DFT results

low-density a-InGaZnO<sub>4</sub> (ρ = 5.24 g/cm³), In atom (bonded to 6 O; 3.36 Å from the defect) (the higher in coupling of 2 such) at an O vacancy holding two H (charge 0; as two H on metals; the missing O was bonded to 2 Ga and 1 Zn; nearest metals Ga at 1.9 Å, Zn at 2.1 Å, Ga at 2.2 Å, In at 3.4 Å and Ga at 3.7 Å) by LAK on r2SCAN geometries (remark: such values missed their lab check, which had only other elements; a learned potential made the glass) → quadrupole coupling C_Q of ¹¹⁵In -263 MHz
non-crystalline In–Ga–Zn oxide with [In]:[Ga]:[Zn] = 4:1:1, In atom (bonded to 5 O at 2.06 to 2.19 Å) (the lower in coupling of 2 such), quenched, defect-free, sample ID 1 by HSE06 on r2SCAN geometries (remark: such values missed their lab check, which had only other elements; a learned potential made the glass) → quadrupole coupling C_Q of ¹¹⁵In -151 MHz
In<sub>2</sub>O<sub>3</sub> in the amorphous phase, In atom (bonded to 6 O; 3.94 Å from the defect) at an O vacancy holding one H (charge -1; as H on metal; the missing O was bonded to 3 In; nearest metals In at 2.1 Å, In at 2.4 Å, In at 2.5 Å, In at 3.2 Å and In at 3.6 Å) by HSE06 on r2SCAN geometries (remark: such values missed their lab check, which had only other elements; a learned potential made the glass; it may ionize in a larger cell; metals trap two of the electrons, and in HSE06 such forms are almost never as stable as charge +1; includes a lasting rearrangement of the glass; the sign means little, as η is near 1) → quadrupole coupling C_Q of ¹¹⁵In -169 MHz
amorphous In-Ga-Zn oxide (In:Ga:Zn = 3:1:2), In atom (bonded to 5 O at 2.01 to 2.59 Å), defect-free, quenched sample 2 by r2SCAN with semicore states (remark: such values missed their lab check, which had only other elements; a learned potential made the glass) → quadrupole coupling C_Q of ¹¹⁵In -341 MHz
non-crystalline In–Ga–Zn oxide with [In]:[Ga]:[Zn] = 10:1:1, In atom (bonded to 6 O; 2.63 Å from the defect) at interstitial H (charge -1; as a hydroxyl; nearest metals In at 2.6 Å, In at 2.7 Å, In at 2.7 Å, In at 2.8 Å and In at 2.9 Å) by DFT (r2SCAN) (remark: such values missed their lab check, which had only other elements; a learned potential made the glass; it may ionize in a larger cell; metals trap two of the electrons, and in HSE06 such forms are almost never as stable as charge +1) → quadrupole coupling C_Q of ¹¹⁵In 77 MHz, field-gradient asymmetry η 0.66
amorphous In-Ga-O with In:Ga = 3:1, In atom (bonded to 6 O; to 5 O without the defect; 2.79 Å from the defect) at interstitial H (charge +1; as a hydroxyl; nearest metals Ga at 2.3 Å, In at 2.6 Å, In at 2.8 Å, In at 3.0 Å and In at 3.0 Å) by HSE06 on r2SCAN geometries (remark: such values missed their lab check, which had only other elements; a learned potential made the glass) → quadrupole coupling C_Q of ¹¹⁵In -174 MHz
amorphous In-Ga-Zn oxide (In:Ga:Zn = 2:1:1), In atom (bonded to 6 O; 3.81 Å from the defect) at an O vacancy holding one H (charge -1; as H on metal; the missing O was bonded to 2 In and 2 Zn; nearest metals Zn at 1.5 Å, In at 2.1 Å, In at 2.2 Å, Zn at 2.4 Å and In at 3.4 Å) by LAK on r2SCAN geometries (remark: such values missed their lab check, which had only other elements; a learned potential made the glass; it may ionize in a larger cell; metals trap two of the electrons, and in HSE06 such forms are almost never as stable as charge +1) → quadrupole coupling C_Q of ¹¹⁵In -92 MHz
amorphous In-Ga-Zn oxide (In:Ga:Zn = 3:1:1), In atom (bonded to 5 O at 2.06 to 2.35 Å), defect-free, quenched sample 4 by r2SCAN with semicore states (remark: such values missed their lab check, which had only other elements; a learned potential made the glass) → quadrupole coupling C_Q of ¹¹⁵In -314 MHz